Calculated properties

## BaO5PtY2 (#127), temp. 600 K
r²SCAN results
a-axis lattice thermal conductivity: 1.7 W m⁻¹ K⁻¹
b-direction phonon thermal conductivity kph: 1.7 W m⁻¹ K⁻¹
lattice thermal conductivity along [001]: 2.4 W m⁻¹ K⁻¹

## BaGa2Te4 (#125), temp. 300 K
r2SCAN+rVV10 results
a-axis lattice thermal conductivity: 1.5 W m⁻¹ K⁻¹
b-direction phonon thermal conductivity kph: 1.5 W m⁻¹ K⁻¹
lattice thermal conductivity along [001]: 2.8 W m⁻¹ K⁻¹

## HfMg2N4Zr (#10), temp. 600 K
r²SCAN results
κ_lat: 5.7 W m⁻¹ K⁻¹
kL (no isotope scattering): 5.8 W m⁻¹ K⁻¹
κL at 100 nm grain size: 4.3 W m⁻¹ K⁻¹
lattice thermal diffusivity αL: 1.7 mm²/s
CV/V: 3.39 MJ/(m³ K)
anharmonic linewidth/frequency (heat-capacity-weighted, %): 4.6

## Lu15O24Sc (#5), temp. 300 K
r²SCAN results
a-axis lattice thermal conductivity: 10 W m⁻¹ K⁻¹
b-direction phonon thermal conductivity kph: 11 W m⁻¹ K⁻¹
lattice thermal conductivity along [001]: 11 W m⁻¹ K⁻¹

## perovskite barium metastannate, temp. 600 K
r²SCAN results
κ_lat: 4.0 W m⁻¹ K⁻¹
kL (no isotope scattering): 4.0 W m⁻¹ K⁻¹
κL at 100 nm grain size: 3.3 W m⁻¹ K⁻¹
lattice thermal diffusivity αL: 1.4 mm²/s
CV/V: 2.78 MJ/(m³ K)
anharmonic linewidth/frequency (heat-capacity-weighted, %): 5.5

## O8SmTlW2 (#15), temp. 600 K
r²SCAN results
κ_lat: 1.2 W m⁻¹ K⁻¹
kL (no isotope scattering): 1.2 W m⁻¹ K⁻¹
κL at 100 nm grain size: 1.1 W m⁻¹ K⁻¹
lattice thermal diffusivity αL: 0.42 mm²/s
CV/V: 2.78 MJ/(m³ K)
anharmonic linewidth/frequency (heat-capacity-weighted, %): 4.7

## Ca3Cu2P4Zn2 (#164), temp. 300 K
r²SCAN results
a-axis lattice thermal conductivity: 7.0 W m⁻¹ K⁻¹
b-direction phonon thermal conductivity kph: 7.0 W m⁻¹ K⁻¹
lattice thermal conductivity along [001]: 3.5 W m⁻¹ K⁻¹

## As3Be2PSn2 (#5), temp. 600 K
r²SCAN results
κ_lat: 11 W m⁻¹ K⁻¹
kL (no isotope scattering): 11 W m⁻¹ K⁻¹
κL at 100 nm grain size: 4.6 W m⁻¹ K⁻¹
lattice thermal diffusivity αL: 5.8 mm²/s
CV/V: 1.84 MJ/(m³ K)
anharmonic linewidth/frequency (heat-capacity-weighted, %): 1.2